Simulation summary

| Compound | Case | Functional | Remark | Result |
|---|---|---|---|---|
| the reaction Ru(dmbd)(CO)2* → Ru(CO)2* + dmbd* on Ru(0001) | dmbd: 2,3-dimethylbutadiene | r2SCAN+rVV10//rev-vdW-DF2 | the same calculation in rev-vdW-DF2 missed its lab check; an earlier saddle may be higher; only an estimate, as no saddle converged | activation barrier from the adsorbed reactant 1.35 eV |
| reaction cyclo[CH(Si)CHCHCHCH]* → (Cp)* + Si* on Si-terminated NiSi2(111) | - | r2SCAN+rVV10//rev-vdW-DF2 | the same calculation in rev-vdW-DF2 missed its lab check | activation barrier from the adsorbed reactant 1.05 eV |
| reaction C2* → 2 C* on Si-terminated C54-TiSi2(111) | - | RPBE//rev-vdW-DF2 | - | activation barrier from the adsorbed reactant 1.07 eV |
| loss of one O atom from adsorbed MoO2Cl2 to the Mo(110) surface, leaving MoOCl2* and O*, at a NH precoverage of 7.1 per nm² | cell cross-section 1.12 nm^2 | optB88-vdW//rev-vdW-DF2 | the same calculation in rev-vdW-DF2 missed its lab check on clean surfaces' barriers; the layer rearranges into a higher form than its reference, and a lower one may exist; an adsorbed state may be short-lived; it may split as it lands; the layer has a lower arrangement that the search missed; the search may have missed a lower arrangement of the layer | activation barrier from the adsorbed reactant 0.42 eV |
| the reaction cyclo[CH(SiI)CHCHCHCH]* → (Cp)* + SiI* on Si-terminated TaSi2(10-12) | - | RPBE//rev-vdW-DF2 | only an estimate, as no saddle converged | activation barrier from the adsorbed reactant 0.50 eV |
| SiHF3_ad → SiHF2_ad + F_ad on IrSi (011) (Si-terminated, axes b < a < c) | - | rev-vdW-DF2 | this method missed its lab check; the path may rise further; only an estimate, as no saddle converged; further bonds break past the saddle | activation barrier from the adsorbed reactant 0.12 eV; energy of the transition state relative to the gas-phase reactant -0.13 eV |
| reaction Ti(NH2)(Cp)* → Ti(NH2)* + (Cp)* on N/Ti-terminated TiN(100) | - | rev-vdW-DF2 | this method missed its lab check | activation barrier from the adsorbed reactant 2.16 eV |
| BHCl2(ads) → BCl2(ads) + H(ads) on the Ir(111) surface | - | optB88-vdW//rev-vdW-DF2 | the same calculation in rev-vdW-DF2 missed its lab check; the saddle is mainly another motion than the bond's breaking | activation barrier from the adsorbed reactant 0.24 eV; energy of the transition state relative to the gas-phase reactant -1.01 eV |
| reaction Al(CH3)* → Al* + CH3* on Al-terminated γ-TiAl(110) | - | optB88-vdW//rev-vdW-DF2 | the same calculation in rev-vdW-DF2 missed its lab check | activation barrier from the adsorbed reactant 1.22 eV |
| elementary step HCO* → CO* + H* at the Co/Si-terminated (100) surface of CoSi | - | rev-vdW-DF2 | this method missed its lab check; the saddle is mainly another motion than the bond's breaking | activation barrier from the adsorbed reactant 0.49 eV |
| the reaction SiH2Br* → SiH2* + Br* on Si-terminated TiSi(210) (axes b < c < a) | - | r2SCAN+rVV10//rev-vdW-DF2 | the same calculation in rev-vdW-DF2 missed its lab check | activation barrier from the adsorbed reactant 0.09 eV |
| NH2(ads) → NH(ads) + H(ads) on the Rh(211) surface | - | optB88-vdW//rev-vdW-DF2 | the same calculation in rev-vdW-DF2 missed its lab check | activation barrier from the adsorbed reactant 1.35 eV |
| the reaction Co(CH2CHCH2)(CO)* → Co(CO)* + CH2CHCH2* on Si-terminated CoSi2(111) | - | optB88-vdW//rev-vdW-DF2 | the same calculation in rev-vdW-DF2 missed its lab check | activation barrier from the adsorbed reactant 0.49 eV |
| formation of Al* and F* from AlF* on an Al3Ta(110) slab with Al termination | - | RPBE//rev-vdW-DF2 | - | activation barrier from the adsorbed reactant 0.20 eV; energy of the transition state relative to the gas-phase reactant -0.97 eV |
| reaction star-C4* → CCC* + C* on Al/Rh-terminated RhAl(110) | star-C4: three bare carbon atoms around a fourth | RPBE//rev-vdW-DF2 | - | activation barrier from the adsorbed reactant 0.84 eV |
| CH3N(CH2)CHC(CH2)O(ads) → CH2N(CH2)CHC(CH2)O(ads) + H(ads) on the Cu(111) surface | - | rev-vdW-DF2 | this method missed its lab check | activation barrier from the adsorbed reactant 1.04 eV |